Computed values

| Crystal | Space group | Theory | Remark | Bulk modulus [GPa] |
|---|---|---|---|---|
| Ti2Fe3Si | P-3m1, no. 164 | PBEsol | - | 236 |
| ordered Sc0.25In0.25Al0.5N | R-3m, no. 166 | PET-OMat-S+D3(BJ) (machine-learned potential) | - | 211 |
| Al3Au5CoZr3 | Imm2, no. 44 | EAM (force field) | doubtful: it relaxed to a cell whose proportions differ from the given one's by over 8% | 98 |
| Cs3BS3 | P63/m | MACE-MPA-0 (machine-learned potential) | - | 5 |